DFT results

## ZrNbN2 (space group Fd-3m, #227)
DFT-PBE results
remark: doubtful: it includes the strain energy of another functional's geometry
energy per atom referenced to the P4/mmm atomic arrangement: -23.34 meV atom⁻¹

## AlIn (space group R-3m)
DFT-PBE results
remark: doubtful
energy per atom referenced to the P4/mmm atomic arrangement: 5.893 meV atom⁻¹